DFT results

tetragonal Al3Co2Mg (P4/mmm, No. 123) was studied in r²SCAN, where its states at the Fermi level per eV per atom of its element (Co 3d) equals 0.40 and its states at the Fermi level per eV per atom of its element (Al 3p) equals 0.25.
Within r²SCAN, orthorhombic NiCo3 (Pmmn, No. 59) is found to have a states at the Fermi level of 0.54 per eV per atom.
orthorhombic AlPd3La4 (Pmm2, No. 25) was studied in r²SCAN, where its states at the Fermi level per eV per atom of its element (La 5d) equals 0.98, its states at the Fermi level per eV per atom of its element (La 4f) equals 0.10, its states at the Fermi level per eV per atom of its element (Pd 4d) equals 0.10 and its states at the Fermi level per eV per atom of its element (Al 3p) equals 0.56.
Within HSE06, trigonal VSrRbCl6 (P312, No. 149) is found to have a sizes of the largest moments within atomic spheres (V) of 1.76 μB.
Within r²SCAN, cubic Mn2NiTe4 (Fd-3m, No. 227) (remark: metallic, and in good metals electrons carry most of the heat) is found to have a bulk over shear modulus of 2.47, a longitudinal sound speed of 3.53 km/s, a transverse sound speed of 1.81 km/s, a mean sound speed of 2.03 km/s, a Debye temperature of 206 K and a minimum lattice thermal conductivity of 0.46 W/(m K).
Within r²SCAN, NbBeSi (Pnma) is found to have a resistivity times mean free path along worst axis of 22.9 ×10⁻¹⁶ Ω m².
Within r²SCAN, rhombohedral Cu2PdMg2 (R-3m, No. 166) is found to have an energy of formation of -0.26 eV/atom.
Within r²SCAN, orthorhombic MnGdGe (Pnma, No. 62) is found to have a resistivity times mean free path along worst axis of 181 ×10⁻¹⁶ Ω m².
tetragonal SnHgAg2S4 (I-42m, No. 121) was studied in HSE06, where its theoretical band gap equals 0.95 eV. In experiments on SnHgAg2S4 (orthorhombic), the band gap is 1.38 eV (298 K).
Within r2SCAN+rVV10, Sr2GaSnBi (Pmmn) is found to have a colour CIELAB (L*) of 72, a colour CIELAB (a*) of -1, a colour CIELAB (b*) of 6 and a colour CIELAB (C*) of 6.
Sn3TeSe2 (Immm) was studied in r2SCAN+rVV10, where its energy of formation equals -0.37 eV/atom.
Within r2SCAN+U, monoclinic VCu3Cs2F12 (C2/m, No. 12) is found to have a hole mass (at 2° from the normal to the ab plane) of 7.2 m_e, a hole mass (at 2° from a) of 36 m_e and a hole mass (along b) of 38 m_e.
monoclinic TiMn2S4 (C2/m, No. 12) was studied in r²SCAN, where its energy above hull equals 64 meV/atom, its cohesive energy equals 4.50 eV/atom and its density equals 3.77 g/cm³.
Within r²SCAN, monoclinic TiAg2F7 (C2/c, No. 15) is found to have a distance to the next valence band of its spin of 0.19 eV.
Within r2SCAN+U, trigonal CoLaTeO6 (P312, No. 149) is found to have a mean Bader basin volume (La) of 19.1 Å³, a mean Bader basin volume (Co) of 7.2 Å³, a mean Bader basin volume (Te) of 8.5 Å³ and a mean Bader basin volume (O) of 13.6 Å³.
Within r²SCAN, orthorhombic Ca3Li2N6 (Pmma, No. 51) is found to have an electrons outside the atoms per formula unit of 0.37.
Within r²SCAN, tetragonal HfPuH4 (P4/mmm, No. 123) is found to have a nearest neighbours (Hf–H) of 2.05 Å and a nearest neighbours (Pu–H) of 2.30 Å.
Within r²SCAN, tetragonal Pd6HfSb (P4/mmm, No. 123) is found to have a colour CIELAB (L*) of 79, a colour CIELAB (a*) of 0.00, a colour CIELAB (b*) of -3 and a colour CIELAB (C*) of 3.
Within r²SCAN, tetragonal Sn2In (I4/mmm, No. 139) is found to have a mean Bader charge (In) of 0.10 e and a mean Bader charge (Sn) of -0.05 e.
Within r²SCAN, rhombohedral Ta4PbO11 (R32, No. 155) is found to have an electron mass (in the ab plane) of 2.0 m_e and an electron mass (along c) of 2.7 m_e.
Within r²SCAN, rhombohedral In4ZnPd2 (R-3m, No. 166) is found to have a quadrupole coupling size (Zn) of 23.2 MHz and a highest NQR line (Zn) of 6.97 MHz.
tetragonal Cu2NdLaO2S2 (P4mm, No. 99) was studied in r²SCAN, where its mean electron mass equals 0.61 m_e.
monoclinic BiGa (C2/m, No. 12) was studied in r2SCAN+rVV10, where its elastic constant (C11) equals 87.1 GPa, its elastic constant (C12) equals 26.7 GPa, its elastic constant (C13) equals 44.7 GPa, its elastic constant (C22) equals 95.2 GPa, its elastic constant (C23) equals 32.3 GPa and its elastic constant (C33) equals 92.0 GPa.
YScV2O8 (I-4m2) was studied in r²SCAN, where its gap slope with pressure equals 7.3 meV/GPa, its theoretical gap slope with log volume equals -1.08 eV, its theoretical least direct gap slope with log volume equals -1.08 eV and its hydrostatic bulk modulus equals 147 GPa.
Within r2SCAN+rVV10, monoclinic MnBi4S7 (C2/m, No. 12) is found to have a hole mass (at 11° from a) of 0.72 m_e, a hole mass (along b) of 1.0 m_e and a hole mass (at 11° from the normal to the ab plane) of 1.0 m_e.
Within r2SCAN+U, monoclinic Pu2BaCl8 (Cm, No. 8) is found to have a net moment of 0.91 μB/atom.
monoclinic Ag2BaGeSe2S2 (C2, No. 5) was studied in r2SCAN+rVV10, where its field gradient Vzz (S) equals 12.6 ×10²¹ V/m², its field gradient's asymmetry (S) equals 0.68, its quadrupole coupling size (S) equals 21.2 MHz and its highest NQR line (S) equals 11.4 MHz.
Ti8GeBi2 (C2/m) was studied in r²SCAN, where its states at the Fermi level per eV per atom of its element (Ti 3d) equals 0.81, its states at the Fermi level per eV per atom of its element (Ge 4s) equals 0.009, its states at the Fermi level per eV per atom of its element (Ge 4p) equals 0.069, its states at the Fermi level per eV per atom of its element (Bi 6s) equals 0.012 and its states at the Fermi level per eV per atom of its element (Bi 6p) equals 0.074.
Within r2SCAN+rVV10, orthorhombic K2As2P (Fmmm, No. 69) is found to have an electrons per atom (filled shells, P 3p) of 3.8 and a band centre from the valence band top (filled shells, P 3p) of -3.12 eV.
Within r²SCAN, SrCa2Ir (Cmcm) is found to have an elastic constant (C11) of 64.1 GPa, an elastic constant (C12) of 27.5 GPa, an elastic constant (C13) of 29.6 GPa, an elastic constant (C22) of 25.0 GPa, an elastic constant (C23) of 16.2 GPa and an elastic constant (C33) of 56.0 GPa.
Within r²SCAN, monoclinic Au8Cu2Pt (C2/m, No. 12) is found to have an interband ε2 (0.5 eV) of 46, an interband ε2 (0.75 eV) of 15, an interband ε2 (1 eV) of 8.1, an interband ε2 (1.25 eV) of 7.7, an interband ε2 (1.5 eV) of 9.1 and an interband ε2 (2 eV) of 11.
orthorhombic EuCeB8 (Cmmm, No. 65) was studied in r²SCAN, where its mean Bader basin volume (Ce) equals 18.0 Å³, its mean Bader basin volume (Eu) equals 16.4 Å³ and its mean Bader basin volume (B) equals 8.9 Å³.